First-principles data

crystal  symmetry  functional  remark  ΔE_f [eV per atom]
Ba2PdPtSn4  Amm2, no. 38  DFT (PBEsol)  -  -0.77
NbTa2V4W2  C2/m, no. 12  rVV10  doubtful: it includes the strain energy of another functional's geometry  0.02
Zr5CrN6  C2/m  r2SCAN meta-GGA  not the ground state; doubtful: it includes the strain energy of another functional's geometry  -1.73
SrCu2GeO4  I-42m  RPA@r²SCAN  doubtful: it includes the strain energy of another functional's geometry  -1.70